the reaction Rh(acac)(cod)* → Rh(CH3C(O)CHC(CH2)O)(cod)* + H* on Rh(111) precovered with 4.5 C2H5 per nm², 1.57 nm² cell, acac: acetylacetonate, cod: 1,5-cyclooctadiene | harmonic transition-state theory on optB88-vdW//rev-vdW-DF2 (remark: the same calculation in rev-vdW-DF2 missed its lab check on clean surfaces' barriers; may be too fast, as any rise to the separated fragments isn't counted) | log10 of the forward rate constant in s⁻¹ (200 °C): 1.8 | log10 of the forward rate constant in s⁻¹ (300 °C): 3.7 | log10 of the forward rate constant in s⁻¹ (400 °C): 5.0 | log10 of the reaction probability per collision from the gas (300 °C, if the layer doesn't block it): -5.5
wurtzite ZnO(101̄0) surface, hydroxylated to 3.0 terminal OH nm⁻² and 3.0 bridging OH nm⁻², with 3.0 H₂O nm⁻², reaction O-H* + MgCp2 → O-Mg(C5H5)* + CpH (first ligand exchange), 1.34 nm² simulation cell | rev-vdW-DF2//r²SCAN+rVV10 (remark: not checked against measurements; other bonds change too) | adsorption energy before reaction (negative if bound): -1.13 eV | reaction energy (from the separated reactants to the separated products): -0.97 eV | reaction energy (from the separated reactants to the adsorbed products, before desorption): -1.54 eV | desorption energy of the gaseous product: 0.57 eV
monoclinic O₂Zr, Ni_Zr, spin-polarized, total moment 1 μB at charge state +1 and 2 μB at charge state 0 | r2SCAN (remark: the same atoms are lower as another defect; the spin is unsure; a lower electronic state was found; such energies were too low in their lab check) | vertical emission energy if radiative (electron capture at charge +1): 2.60 eV
amorphous oxide with a metal composition of In:Ga:Zn = 1:2:1, O atom (bonded to 1 Ga and 2 Zn; 3.42 Å from the defect) at interstitial H (charge -1; as a hydroxyl; nearest metals Zn at 2.5 Å, Zn at 2.5 Å, Ga at 2.6 Å, Ga at 2.6 Å and Ga at 2.9 Å) | HSE06 on r²SCAN geometries (remark: such values missed their lab check; a learned potential made the glass; metals trap two of the electrons, and in HSE06 such forms are almost never as stable as charge +1; includes a lasting rearrangement of the glass) | quadrupole coupling C_Q of ¹⁷O: 4.85 MHz
low quartz (O₂Si), Hf_Si-Oᵢ associate, charge +2, spin 1, about C1 symmetry, nucleus: Si with 4 O at 1.56 to 1.90 Å, 2.73 Å from the atom with the most spin | DD-PBE0 on HSE06 geometries (remark: the isotropic part lacks core polarization) | isotropic ²⁹Si hyperfine coupling a: -10.7 MHz | axial ²⁹Si hyperfine coupling b (A∥ = a + 2b): -2.77 MHz
dissociation step H₂(a) → 2 H(a) over Mo(110) with an acac surface density of 1.7 nm⁻², 1.75 nm² cell, acac: acetylacetonate | RPBE//rev-vdW-DF2 (remark: the search may have missed a lower arrangement of the layer; the clean surface's cell may differ in width) | energy of the transition state less that on the clean surface, both relative to the gas: 0.05 eV
interstitially incorporated O₂ molecule in amorphous gallium-zinc oxide (Ga:Zn molar ratio of 1:2) | HSE06 (remark: a learned potential made the glass; not checked against measurements, and a related check on crystals missed) | standard deviation over sites beside voids of the effective correlation energy U: 0.27 eV
elementary step SiI₂N(CH₃)₂* → N(CH₃)₂* + SiI₂* over Si/Ti-terminated C54-TiSi₂(131) with lattice axes ordered a < b < c | harmonic transition-state theory on rev-vdW-DF2 (remark: this method missed its lab check on barriers; further bonds break past the saddle) | log10 of the backward rate constant in s⁻¹ (300 °C, per site at unit coverages): 8.0
monoclinic HfO₂, W_Hf-Oᵢ associate, charge +1, spin 1/2, about C1 symmetry, nucleus: Hf with 8 O at 2.05 to 2.36 Å, 2.11 Å from the atom with the most spin | HSE06 (remark: this charge is never the stable one; the isotropic part lacks core polarization) | principal ¹⁷⁷Hf hyperfine value (smallest in size): -26.5 MHz | principal ¹⁷⁷Hf hyperfine value (middle in size): -26.8 MHz | principal ¹⁷⁷Hf hyperfine value (largest in size): -28.5 MHz
a Ga dangling bond (backed by two As and one O) with Ge in place of the Ga near the interface of Al2O3 on cation-terminated In0.5Ga0.5As(001), 0.3 Å into the In0.5Ga0.5As from interface 2, the lower cation-terminated (001) face of In0.5Ga0.5As against Al2O3 | HSE06 (remark: one site in one model) | net spin moment (charge state 0): 0.00 μB | length of the Ge atom's shortest bond, to O (charge state 0): 1.833 Å | intrinsic atomic orbital (IAO) charge of the Ge atom (charge state 0): 0.59 e
N substituting for O near the a-HfO₂/a-InGaZn₄O₇ interface, z = 6.5 Å into a-InGaZn₄O₇ (z = 0 at interface 2), bonding neighbors: 1 Ga, 1 In, 2 Zn | HSE06 (remark: one site in one model) | net spin moment (charge state +5): 0.00 μB | length of the N atom's shortest bond, to O (charge state +5): 1.202 Å | intrinsic atomic orbital (IAO) charge of the N atom (charge state +5): 0.36 e
CoSi₂ [Fm3̄m], platinum atoms randomly occupying cobalt lattice sites, c = 12.1/100 per lattice site, or 36% relative to Co sites only, static ions, directional average | LDA + Kubo-Greenwood on PBEsol geometries (remark: the extrapolation to zero broadening is over 20% unsure) | residual resistivity: 13.2 μΩ cm | residual resistivity per defect concentration: 1.1 μΩ cm per % of sites
amorphous indium gallium oxide with an atomic In:Ga ratio of 2:1, hydroxyl's H at an O vacancy holding two H (charge +2) | r2SCAN (remark: such values missed their lab check, which had only other elements; a learned potential made the glass; some sites include a lasting rearrangement of the glass) | size of the quadrupole coupling C_Q of ²H (mean over 8 sites): 0.213 MHz | size of the quadrupole coupling C_Q of ²H (lowest of 8 sites): 0.142 MHz | size of the quadrupole coupling C_Q of ²H (highest of 8 sites): 0.302 MHz | scatter (1σ) of the size of the quadrupole coupling C_Q of ²H (over 8 sites): 0.062 MHz
initially bare α-Al2O3(1-102), after replacing 4.1 O per nm² by S, reaction O(surface) + H2S(g) → S(surface) + H2O(g), in-plane supercell area: 1.22 nm2 | HSE06//r²SCAN+rVV10 (remark: not checked against measurements) | mean reaction energy (from zero up to this coverage): 0.65 eV | mean reaction energy (from 1.6 per nm² up to this coverage): 0.70 eV
unsupported ultrathin film of rutile-phase TiO₂ (P42/mnm) consisting of 6 cation planes parallel to (110), (2×1) slab cell, clean, 2 Y-for-Ti substitution and 1 V_O per 38 Å² surface unit cell, dopants at the slab centre | PBEsol on r²SCAN+rVV10 geometries (remark: not checked against measurements) | solution energy (taking up bixbyite Y2O3 and giving off rutile TiO2): 0.684 eV per Y | magnitude of the change on doping in the vacuum-level step: 0.67 eV
O vacancy next to 2 substitutional N on 2 neighboring O sites, near the interface of amorphous ZrO₂ on amorphous Al₂O₃, a-Al₂O₃ side of interface 1, d = 0.1 Å | HSE06 (remark: one site in one model; involves a charge at which two N have bonded as N2 or its anion; a nearby site is lower; a lower state of another sort isn't counted; the defect moves or rebonds away from this site; includes a wider rearrangement of the stack; this method missed its lab check) | transition level above valence band of amorphous ZrO2 (+2/0): 3.09 eV